Calculated properties

With r2SCAN+U, we obtain for K3Ti2F9 (space group C2, monoclinic) a calculated least direct gap of 1.90 eV.
Calculations on Cd2SnGeAs4 (space group I-4, tetragonal) with r2SCAN+rVV10 yield a volume of 26.4 Å³ per atom.